First-principles data

* Ga2S3 [I41md]: r2SCAN+rVV10 electron density of states mass 0.96 m_e, effective density of conduction states at 300 K 2.4e+19 per cm³, distance to the next conduction band 0.16 eV, hole mass 1.1 m_e, hole density of states mass 2.4 m_e, effective density of valence states at 300 K 9.2e+19 per cm³
* hollandite TiO₂ [I4/m, No. 87]: DFT-r2SCAN formation energy -3.26 eV per atom; vs lab value: TiO2 (phase not stated): formation enthalpy -944 kJ/mol (298 K)
* V₅Co [Cmmm, No. 65]: DFT-r2SCAN states at the Fermi level 0.90 per eV per atom
* Sc₄SbAsSe₂ [P2/m, No. 10]: DFT-r2SCAN interband ε2 (0.5 eV) 5.8, interband ε2 (0.75 eV) 7.8, interband ε2 (1 eV) 5.3, interband ε2 (1.25 eV) 5.0, interband ε2 (1.5 eV) 6.1, interband ε2 (2 eV) 7.7
* Y₄TeSe₂S [P2/m, No. 10]: DFT-r2SCAN colour CIELAB (L*) 76, colour CIELAB (a*) -1, colour CIELAB (b*) 33, colour CIELAB (C*) 33
* Ca₂Ni₄GaSi₃ [P-4m2, No. 115]: DFT-r2SCAN states at the Fermi level 0.57 per eV per atom
* BaGa₂O₄ [P6₃22, No. 182]: DFT-HSE06 calculated band gap 4.81 eV
* C15H8BrCl2FO [Pc]: r2SCAN+rVV10 mean Bader charge (C) 0.11 e, mean Bader charge (H) 0.08 e, mean Bader charge (O) -1.16 e, mean Bader charge (Br) -0.03 e, mean Bader charge (Cl) -0.21 e, mean Bader charge (F) -0.69 e
* SrPdAu₄ [F-43m, No. 216]: DFT-r2SCAN electrons per atom (filled shells, Pd 4d) 9.7, band centre from the Fermi level (filled shells, Pd 4d) -1.50 eV, electrons per atom (filled shells, Au 5d) 9.7, band centre from the Fermi level (filled shells, Au 5d) -4.57 eV
* Ti2Co2Pt2ZnAl [P-4m2]: DFT-r2SCAN quadrupole coupling size (Zn) 0.192 MHz, highest NQR line (Zn) 0.058 MHz, field gradient Vzz (Al) -0.03 ×10²¹ V/m²
* Ti₃Mo₃Ga₂ [R32, No. 155]: DFT-r2SCAN mean spins with what they induce (Ti) 0.17 μB
* BaCaAg2Au2 [P-3m1]: DFT-r2SCAN (remark: metallic, and in good metals electrons carry most of the heat) electronic thermal conductivity by Wiedemann Franz at 300 K 45 W/(m K), bulk over shear modulus 2.79, longitudinal sound speed 3.03 km/s, transverse sound speed 1.49 km/s, mean sound speed 1.68 km/s, Debye temperature 169 K, minimum lattice thermal conductivity 0.38 W/(m K)
* Pd₂Pt₄Sn [P1, No. 1]: DFT-r2SCAN plasma frequency 2.72 eV, rms Fermi velocity 2.10 ×10⁵ m/s, resistivity times mean free path 16.2 ×10⁻¹⁶ Ω m², lowest plasma frequency 2.23 eV, highest plasma frequency 3.06 eV, resistivity times mean free path along best axis 13.0 ×10⁻¹⁶ Ω m²
* LaRh2P2 [I4/mmm]: DFT-r2SCAN calculated band gap 0.00 eV
* Sr₂Ir₄GeAs₃ [P-4m2, No. 115]: DFT-r2SCAN plasma frequency 3.57 eV, rms Fermi velocity 5.32 ×10⁵ m/s, resistivity times mean free path 21.4 ×10⁻¹⁶ Ω m², lowest plasma frequency 1.91 eV, highest plasma frequency 4.16 eV, resistivity times mean free path along best axis 15.8 ×10⁻¹⁶ Ω m²
* VHI4 [C2/c]: r2SCAN+U+rVV10 electrons per atom (filled shells, V 3d) 3.6, band centre from the valence band top (filled shells, V 3d) -1.82 eV, electrons per atom (filled shells, H 1s) 0.7, band centre from the valence band top (filled shells, H 1s) -5.20 eV, electrons per atom (filled shells, I 5p) 5.2, band centre from the valence band top (filled shells, I 5p) -1.98 eV